Calculated properties

When gaseous GeF2Br2 (name: dibromodifluorogermane) is calculated with G0W0@ωB97X-D3(BJ)//ωB97X-D3(BJ) (remark: not checked against measurements), the binding energy of occupied level 10 counted down from the HOMO, degenerate levels counted once is 25.5 eV and the binding energy of occupied level 11 counted down from the HOMO, degenerate levels counted once is 37.0 eV.